Calculated properties

Formula; Symmetry; Functional; Remark; Energy of mixing from MgPt2Ni and MgPt2Co in the Cmmm structure [meV/atom]
monoclinic Mg3Pt6Co2Ni; C2/m; PBEsol+SOC; doubtful: it includes the strain energy of another functional's geometry; -0.309